DFT results

We ran r2SCAN ΔSCF on r2SCAN+rVV10 geometries on a surface Zr atom (bonded to 6 O, and to Si of the adsorbate; 0.9 Å below the adsorbate-free surface's top heavy atom) beside reacted Si2H6 (split into SiH3 (on O) and SiH3 (on Zr)) on bare monoclinic ZrO2(-111) (coverage 0.75 per nm²) (remark: its lab check passed, but had no case like this; other products may be lower; less sure for a transition metal in a compound) and found that its Zr 3d5/2 chemical shift referenced to the substrate's own Zr 3d5/2 line is -0.41 eV, its initial-state contribution to the Zr 3d5/2 core-level shift relative to the substrate peak is -0.24 eV and its final-state (screening) contribution to the Zr 3d5/2 binding energy shift from the substrate line is -0.17 eV.
We ran RPBE ΔSCF on r2SCAN+rVV10 geometries on a Zr atom (in Cl3Zr; bonded to 3 Cl, and to 4 Si and 3 Co of the surface) of reacted ZrCl4 (split into Cl3Zr (on Co and Si) and Cl (on Co and Si)) on clean CoSi2(111) with the surface stacking sequence Si/Co/Si (coverage 0.91 per nm²) (remark: not checked against measurements; other products may be lower; less sure for a transition metal in a compound) and found that its Zr 3d5/2 BE shift from Zr with 4 bonded Cl neighbors in ZrCl4 vapor (WF of the adsorbate-free surface added) is -3.81 eV.
We ran PBEsol ΔSCF on r2SCAN+rVV10 geometries on a Zr atom (in C8H24N4Zr; bonded to 4 N, and to Cl of the surface) of reacted Zr(NMe2)4 (split into C6H18ClN3Zr (with Cl from the slab, with no bond to the surface) and C2H6N (on Si)) on Si(100)-(2×1), with one Cl on each dimer atom (coverage 0.85 per nm²) (remark: not checked against measurements; other products may be lower; less sure for a transition metal in a compound) and found that its core-level Zr 3d5/2 binding-energy shift (relative to Zr bonded to 4 N in gaseous Zr(NMe2)4) is 0.49 eV.
We ran r2SCAN ΔSCF on r2SCAN+rVV10 geometries on a Zr atom (in C8H26N4Zr; bonded to 4 N, and to 2 O of the surface) of reacted Zr(NMe2)4 (turned into C8H26N4Zr (with H2 from the slab, on O)) on amorphous SiO2 with a surface OH density of 4.1 nm⁻² (coverage 0.69 per nm²) (remark: not checked against measurements; one small patch, and a learned potential made the glass; the surface is metastable, as it has a lower form; other products may be lower; less sure for a transition metal in a compound) and found that its core-level Zr 3d5/2 binding-energy shift (relative to Zr bonded to 4 N in gaseous Zr(NMe2)4) is 1.34 eV, its initial-state part of the Zr 3d5/2 shift (relative to Zr bonded to 4 N in gaseous Zr(NMe2)4) is 1.86 eV and its final-state (screening) part of the Zr 3d5/2 shift (relative to Zr bonded to 4 N in gaseous Zr(NMe2)4) is -0.52 eV.
We ran HSE06 ΔSCF on r2SCAN+rVV10 geometries on a Zr atom (in Cl2H2NZr; bonded to N and 2 Cl, and to 4 N of the surface) of the adsorbed product of the step N-ZrCl3* + NH3 → N-ZrCl2(NH2)* + HCl (earlier: ZrCl4 binds at N-H and loses Cl as HCl) on β-Si3N4(0001) with 6.0 NH2 and 6.0 NH per nm² (coverage 0.67 per nm²) (remark: not checked against measurements; the product may have lower forms; less sure for a transition metal in a compound) and found that its Zr 3d5/2 binding energy shift relative to Zr bonded to 4 Cl in gas-phase ZrCl4 is -4.41 eV.